DFT (PBEsol) gives AlIn<sub>4</sub>P<sub>4</sub>Sb (Cm) (remark: doubtful: it relaxed to a cell whose proportions differ from the given one's by over 8%) a V/N of 26.0 Å^3/atom.
MACE-MPA-0 (machine-learned potential) predicts that Er<sub>2</sub>Mg (I4/mmm) has a V/N of 28.1 Å^3/atom.